{"formula": "TiTaAl", "sg": "P63/mmc", "case": "(10-10) surface, 11.8 Å film", "xc": "r²SCAN+rVV10", "work function Φ [eV]": 4.00}